First-principles data

At the DFT (PBEsol) level, C substituting for Si at the coincidence interface of B20 CoSi(001) with Ta-terminated WC-type TaN(0001) (one solute atom per 1.54 nm², matched at 8:21 surface cells, rotated by 0°, TaN strained by -0.5% and -1.5%) (remark: not checked against measurements; an idealized interface, with no sites tried inside the TaN; the interface was relaxed in a higher electronic state; the solute relaxes over 1 Å off that site) shows a segregation energy at the most stable site, relative to a substitutional site in bulk CoSi (negative = favorable segregation) of -2.42 eV. At the r2SCAN meta-GGA level, Al substituting for Co at the coincidence interface of B20 CoSi(001) with Ti-terminated TiN(111) (solute on the most open Co site, one per 1.15 nm², 6:15 cell match, 0° rotation, TiN strain 1.5% and -2.4%) (remark: not checked against measurements; an idealized interface, with no sites tried inside the TiN; r2SCAN probably overstates its magnetism; the host has moments that may be an artifact; the interface was relaxed in a higher electronic state) shows an impurity segregation energy with respect to a substitutional lattice site in bulk CoSi (negative if bound) of -1.30 eV.